| crystal | symmetry | method | net magnetic moment μ [Bohr magnetons per atom] |
|---|---|---|---|
| orthorhombic BaBiClO₂ | Cmcm | r2SCAN+rVV10 | 0.00 |
| orthorhombic perovskite F₃MgNa | - | r²SCAN | 0.00 |
| orthorhombic BOsSiW | Cmcm | r²SCAN | 0.00 |
| Ir2Si | Fm-3m | GGA-PBE | 0.00 |